First-principles data

Compound	Symmetry	Case	experiment	Method	Result
LuAsO4	I41/amd	-	-	r2SCAN	ρ$_{calc}$ 6.91 g/cm^3; energy relative to competing phases -207 meV per atom; E$_{coh}$ per atom 5.67 eV per atom
Sr$_{7}$W$_{4}$O$_{19}$	C2/m, no. 12	-	-	r2SCAN+rVV10	ρ$_{calc}$ 7.01 g/cm^3; energy relative to competing phases -14 meV per atom; E$_{coh}$ per atom 6.39 eV per atom
ZnSc$_{2}$S$_{4}$ thiospinel	-	-	-	r2SCAN	ρ$_{calc}$ 3.26 g/cm^3; energy relative to competing phases 3 meV per atom; E$_{coh}$ per atom 4.90 eV per atom
La5SiTe4	I4/m	-	-	r2SCAN	ρ$_{calc}$ 6.08 g/cm^3; energy relative to competing phases 9 meV per atom; E$_{coh}$ per atom 5.03 eV per atom; Fermi-level density of states 0.56 per eV per atom
Fe$_{6}$Ga$_{2}$B	P$\bar{6}$2m, no. 189	-	-	r2SCAN	ρ$_{calc}$ 7.74 g/cm^3; energy relative to competing phases 20 meV per atom; E$_{coh}$ per atom 4.57 eV per atom; Fermi-level density of states 0.63 per eV per atom
Ca3(BO3)2	Pnnm	-	Ca3(BO3)2 (takedaite, R-3c): density = 3.1 g/cm³ (measured specific gravity)	r2SCAN	ρ$_{calc}$ 2.90 g/cm^3; energy relative to competing phases 28 meV per atom; E$_{coh}$ per atom 6.36 eV per atom
Hg5Ga2S8	I-4m2	-	-	r2SCAN+rVV10	ρ$_{calc}$ 6.49 g/cm^3; energy relative to competing phases 39 meV per atom; E$_{coh}$ per atom 2.70 eV per atom
Sc$_{4}$MgIn$_{3}$	I4/mmm, no. 139	NSP calculation	-	r2SCAN+rVV10	ρ$_{calc}$ 5.15 g/cm^3; E$_{coh}$ per atom 3.77 eV per atom; Fermi-level density of states 1.005 per eV per atom
MgAg$_{5}$	Cmmm, no. 65	-	-	r2SCAN	ρ$_{calc}$ 8.98 g/cm^3; energy relative to competing phases 1 meV per atom; E$_{coh}$ per atom 2.76 eV per atom; Fermi-level density of states 0.27 per eV per atom
NaTaN2	R-3m	-	-	r2SCAN	ρ$_{calc}$ 8.10 g/cm^3; energy relative to competing phases -166 meV per atom; E$_{coh}$ per atom 5.77 eV per atom
Zn$_{3}$Sb$_{2}$	P$\bar{4}$m2, no. 115	-	Zn3Sb2 (phase not stated): density = 6.3 g/cm³	r2SCAN	ρ$_{calc}$ 5.99 g/cm^3; energy relative to competing phases 54 meV per atom; E$_{coh}$ per atom 1.91 eV per atom; Fermi-level density of states 0.18 per eV per atom
Mn$_{3}$Nb$_{6}$O$_{11}$	P$\bar{3}$m1, no. 164	-	-	r2SCAN+U	ρ$_{calc}$ 6.08 g/cm^3; energy relative to competing phases -39 meV per atom
Ca$_{3}$Ta$_{2}$O$_{8}$	I4$_{1}$/a, no. 88	-	-	r2SCAN	ρ$_{calc}$ 5.93 g/cm^3; energy relative to competing phases 25 meV per atom; E$_{coh}$ per atom 6.76 eV per atom
Ca2LaRuO6	P21	-	-	r2SCAN	ρ$_{calc}$ 5.22 g/cm^3; energy relative to competing phases -19 meV per atom; E$_{coh}$ per atom 5.86 eV per atom
CaGa$_{9}$ZrO$_{15}$(BO$_{3}$)	P6$_{3}$/m, no. 176	-	-	r2SCAN	ρ$_{calc}$ 5.71 g/cm^3; energy relative to competing phases 7 meV per atom; E$_{coh}$ per atom 5.41 eV per atom
Sc$_{11}$Ge$_{10}$	I4/mmm, no. 139	-	-	r2SCAN	ρ$_{calc}$ 5.02 g/cm^3; energy relative to competing phases 17 meV per atom; E$_{coh}$ per atom 4.85 eV per atom; Fermi-level density of states 0.51 per eV per atom
Ba$_{3}$Fe$_{2}$TeO$_{9}$	P6$_{3}$mc, no. 186	-	-	r2SCAN+U	ρ$_{calc}$ 6.40 g/cm^3; energy relative to competing phases -41 meV per atom
triclinic Ba6YMn(BO3)6	P-1	-	-	r2SCAN+U	ρ$_{calc}$ 4.94 g/cm^3; energy relative to competing phases -7 meV per atom
TlTiSbO$_{6}$	P312, no. 149	-	-	r2SCAN+U+rVV10	ρ$_{calc}$ 7.13 g/cm^3; energy relative to competing phases 33 meV per atom
Sc$_{2}$OsPb	Fm$\bar{3}$m, no. 225	-	-	r2SCAN	ρ$_{calc}$ 10.36 g/cm^3; energy relative to competing phases 235 meV per atom; E$_{coh}$ per atom 5.04 eV per atom; Fermi-level density of states 0.50 per eV per atom
CrGeO4	Cmmm	-	-	r2SCAN	ρ$_{calc}$ 5.53 g/cm^3; energy relative to competing phases 35 meV per atom; E$_{coh}$ per atom 5.09 eV per atom; Fermi-level density of states 0.10 per eV per atom
MgCdZn$_{2}$S$_{4}$	I$\bar{4}$, no. 82	-	-	r2SCAN+rVV10	ρ$_{calc}$ 3.83 g/cm^3; energy relative to competing phases 24 meV per atom; E$_{coh}$ per atom 3.44 eV per atom
CsMgP	P4/nmm	-	-	r2SCAN+rVV10	ρ$_{calc}$ 3.67 g/cm^3; energy relative to competing phases -156 meV per atom; E$_{coh}$ per atom 2.87 eV per atom
La2MgNiO6	C2/m	-	-	r2SCAN+U	ρ$_{calc}$ 6.65 g/cm^3; energy relative to competing phases -8 meV per atom